Calculated properties

| Formula | Space group | Case | Functional | Remark | Surface energy γ [J/m^2] |
|---|---|---|---|---|---|
| tetragonal Ag<sub>2</sub>BeSnS<sub>4</sub>(213) slab | I-42m | - | r²SCAN | may be polar | 0.53 |
| Hg2Sb2O7 | Fd-3m | (211) surface | r²SCAN | - | 1.33 |